{"formula": "Ga3Al3P5As", "sg": "P2", "case": "neutral P vacancy (site 2 of 3), 24-atom cell, from the pure elements", "xc": "GGA-PBEsol", "formation enthalpy [eV]": 3.54}
{"formula": "Fe3InSn2", "sg": "Cmmm", "xc": "HSE", "remark": "not the ground state", "net magnetic moment μ [μB per atom]": 1.34}
{"formula": "Ti2Ir6B", "sg": "#123", "xc": "GGA-PBEsol", "DOS within ~0.4 eV of EF [states/eV per atom]": 0.373}
{"formula": "Ta4FeP", "sg": "P4/mcc", "case": "neutral P-on-Fe antisite, 24-atom cell, from the pure elements", "xc": "SevenNet-l3i5 (machine-learned potential)", "formation enthalpy [eV]": -1.89}
{"formula": "LaPd4Zn7Ga", "sg": "#8", "case": "near configuration", "xc": "HSE", "remark": "doubtful: it includes the strain energy of another functional's geometry", "pairwise interaction energy ΔE_int (positive = repulsive) [eV]": -0.093}
{"formula": "Sr3InAlSi2", "sg": "Imm2", "xc": "PET-MAD-S 1.6 (machine-learned potential)", "bulk modulus B0 [GPa]": 45}
{"formula": "Sc2TaRh9", "sg": "#123", "case": "neutral Rh monovacancy (site 1 of 4), periodic cell with 48 atoms", "xc": "r²SCAN", "average displacement of first-nearest-neighbor atoms away from the defect site [Å]": -0.046, "largest displacement of a host atom [Å]": 0.061}
{"formula": "Zr3TiRh4", "sg": "#123", "xc": "GGA-PBEsol", "remark": "doubtful: the k-mesh, or the interpolation on it, may be too coarse", "DOS within ~0.4 eV of EF [states/eV per atom]": 1.027}
{"formula": "Nb4InSiC2", "sg": "#187", "case": "neutral Nb self-interstitial, periodic cell with 32 atoms", "xc": "r²SCAN", "DOS within ~0.4 eV of EF [states/eV per atom]": 0.401}
{"formula": "Zr6AlGa2N3", "sg": "C2/m", "xc": "LDA", "remark": "doubtful: it includes the strain energy of another functional's geometry", "heat of formation [eV/atom]": -1.33}
{"formula": "(10-10)-oriented Y3PdIn2Al3 surface", "sg": "#189", "case": "t_film = 18.5 Å", "xc": "PET-OMat-S (machine-learned potential)", "E_surf [J/m²]": 0.97}
{"formula": "(110)-oriented AgCu2Al surface", "sg": "#99", "case": "t_film = 6.5 Å", "xc": "r2SCAN+D3(BJ)+SOC", "remark": "doubtful: it includes the strain energy of another functional's geometry", "E_surf [J/m²]": 1.63}